titanium(III) nitride (TiN) (space group No. 225), (2 2 1) surface plane, unreconstructed, vicinal to Ti-ended (111), second lowest-energy edge termination in PBEsol at midway chemical potentials, whose least coordinated atom is Ti with 2 neighbours, with 0.33 fewer N atoms per period than the crystal and its terraces would have / r2SCAN+rVV10 on rescaled PBEsol geometries (remark: not checked against measurements; run without spin, though a magnetic state lies lower) / E_surf (chemical potentials midway between the pure elements' limits): 4.7 J/m2
4H-SiC (space group P63mc), Cl on C's site next to Ti on Si's site, 4H polytype, charge +2, spin 1/2, on the quasi-cubic site of C and the quasi-cubic site of Si, about Cs symmetry, nucleus: Si with 4 C at 1.85 to 1.94 Å, 2.67 Å from the atom with the most spin, mean of 2 alike / DD-PBE0 on HSE06 geometries / ∫(ρ↑ − ρ↓) dV over the atom's Voronoi cell: 0.021 electrons
monoclinic (P21/c) HfO2 with K on 6.25% of the cation sites and compensating vacancies on 4.69% of the O sites, stress-free, one quasi-random Hf30K2O61 cell / r2SCAN+rVV10 / mass density ρ: 9.614 g/cm3 / effective phonon frequency of the polar modes: 338 cm-1
a-InGaZnO (In:Ga:Zn = 1:3:6), Ga atom (bonded to 4 O and 1 H; to 4 O without the defect; 1.74 Å from the defect) at interstitial H (charge -1; as H on metal; nearest metals Zn at 1.7 Å, Ga at 1.7 Å, Zn at 2.5 Å, Zn at 2.9 Å and Zn at 3.1 Å) / HSE06 on r2SCAN geometries (remark: such values missed their lab check; a learned potential made the glass; usually not the lowest form at this charge) / ⁷¹Ga quadrupole coupling constant (C_Q): 16.4 MHz
In-Ga-O in the amorphous phase (In:Ga at. ratio 1:2), O atom (neighbours Ga at 1.82 Å (which has 4 O), In at 2.12 Å (6 O), In at 2.15 Å (6 O)), defect-free, quenched sample 6, 1 eV broadening, energy scale calibrated to ZnO's measured peak / LAK with a full core hole on r2SCAN geometries (remark: such values missed their lab check; a learned potential made the glass) / O K-edge absorption threshold (taken at a cross-section of 0.25 Mb): 531.77 eV / O K-edge XAS centroid (528–548 eV): 538.82 eV / photon energy of the 1st of 4 absorption maxima at the oxygen K edge: 533.6 eV / O K-edge absorption peak energy (2nd of 4 peaks): 537.7 eV / position of the 3rd of 4 oxygen K-edge X-ray absorption peaks: 541.2 eV / O K-edge XANES peak energy (peak 4 of 4): 543.4 eV
hafnium(IV) oxide (HfO2) (space group No. 29), H–H defect pair (H(i)–H(i)), charge -2, C1 symmetry, local vibrational mode: the 2nd highest of 6 / r2SCAN / fractional contribution to the mode's kinetic energy from the defect hydrogen atom whose nearest hafnium neighbour is further away: 0.95 / fraction of the mode's kinetic energy on the defect H atom that is closer to its nearest Hf: 0.04
α-cristobalite SiO2(101) with a single-silanol density of 4.9 nm⁻², reaction O-ZrI3* + H2O → O-ZrI2(OH)* + HI (co-reactant's ligand exchange; following O-H* + ZrI4 → O-ZrI3* + HI; the grafted Zr is bonded to one O and one OH of the surface), 1.63 nm² cell / rev-vdW-DF2//r2SCAN+rVV10 (remark: not checked against measurements; includes a rearrangement of the surface) / reactant adsorption energy (negative if bound): -0.98 eV
In-Zn-O in the amorphous phase (In:Zn at. ratio 1:5), O atom (neighbours Zn at 2.07 Å (which has 3 O), Zn at 2.11 Å (5 O), Zn at 2.11 Å (4 O), Zn at 2.14 Å (4 O), In at 2.24 Å (6 O); 2.58 Å from the defect) at an O vacancy (charge 0; the missing O was bonded to 4 Zn; nearest metals Zn at 1.7 Å, Zn at 1.7 Å, Zn at 1.8 Å, Zn at 2.4 Å and Zn at 3.2 Å) / LAK with a full core hole on r2SCAN geometries (remark: such values missed their lab check; a learned potential made the glass) / O K-edge onset energy relative to that of the same atom in the defect-free cell: -0.32 eV / defect-induced shift of the same atom's O K-edge absorption centroid: -0.24 eV
β-Si3N4(0001) with 6.0 NH2 and 6.0 NH per nm², then modified (added HF: 1.3 per nm²), recoil ejection of NH3 from the surface, kick along the outward normal to the group NH3 as a whole, which has no covalent bonds to the surface and whose N lies 0.64 Å below the highest atom, 1.50 nm² cell at 0 K, one trajectory after a recoil of 0.4487 eV / r2SCAN molecular dynamics (remark: may be off, as the trajectory didn't conserve energy well) / restoring force on the NH3 group at t = 23.8 fs: 0.20 eV/Å / restoring force on the NH3 group at t = 49.3 fs: 0.18 eV/Å / restoring force on the NH3 group at t = 79.3 fs: 0.10 eV/Å
Zr segregated at the Σ9 (221)[1-10] symmetric tilt grain boundary in fcc Rh, substituting on the most compressed Rh site, one solute atom per 0.87 nm² / r2SCAN (remark: this method missed its lab check) / solute binding energy relative to a substitutional site in bulk Rh, negative if bound: 0.09 eV
a Si dangling bond (backed by two C and one N) with added NH2 near the interface of nitrided SiO2 on 4H-SiC(11-20), 0.7 Å into the 4H-SiC from interface 1 / r2SCAN (remark: one site in one model; its depth differs with its charge; this method missed its lab check) / N–H bond length in charge state 0: 1.006 angstrom / harmonic N-H stretch wavenumber, charge state 0: 3629 cm-1 / anharmonic N-H stretch vibration wavenumber, q = 0: 3487 cm-1 / harmonic ω(N-D) at charge state 0: 2651 cm-1 / ν_anh(N-D), charge 0: 2575 cm-1
a-InGaZnO (In:Ga:Zn = 4:1:1), O atom (neighbours Zn at 2.05 Å (which has 4 O), In at 2.15 Å (5 O), In at 2.16 Å (6 O), In at 2.41 Å (6 O); 2.56 Å from the defect) at an O vacancy (charge +2; the missing O was bonded to 3 In and 2 Zn; nearest metals In at 2.3 Å, Zn at 2.5 Å, In at 2.5 Å, Zn at 2.5 Å and In at 2.6 Å) / r2SCAN (remark: not checked against measurements; a learned potential made the glass; includes a lasting rearrangement of the glass; without the cell's charged background, about 0.2 eV higher per unit of positive charge; with the core hole its sign may differ) / O 1s binding energy shift in the initial-state approximation, relative to the O mean in the pristine film: 0.31 eV / O 1s binding energy shift in the initial-state approximation, relative to the same atom without the defect: 0.52 eV